Calculations on PtCaSr (F4̄3m) (wavelength: 633, thickness: 10) with PBEsol, for the best-conducting or the mean polarisation (remark: above a zero of ε1 at 0.29 eV that is too damped to count) yield an energy of the lowest plasmon for the best-conducting or the mean polarisation of 2.79 eV.

With r2SCAN, for the best-conducting or the mean polarisation, we obtain for Cr3Si-type PtMo₃ an energy of the lowest plasmon for the best-conducting or the mean polarisation of 11.14 eV.

With r2SCAN, for the best-conducting or the mean polarisation, we obtain for CaYPt2 (Fm-3m) (remark: above a zero of ε1 at 3.19 eV that is too damped to count) an energy of the lowest plasmon for the best-conducting or the mean polarisation of 10.92 eV.

Calculations on NaCl-type PaAs (wavelength: 633, thickness: 10) with r2SCAN, for the best-conducting or the mean polarisation yield an energy of the lowest plasmon for the best-conducting or the mean polarisation of 13.05 eV.